Q: What does r²SCAN+rVV10 give for tetragonal AlInAs2(100) [zincblende (110)] grown on orthorhombic Si2CN4(100)?
A: The separation work is 1.12 J/m², the minimum atom–atom distance between film and substrate is 1.85 Å and the interface dipole barrier is -0.87 eV.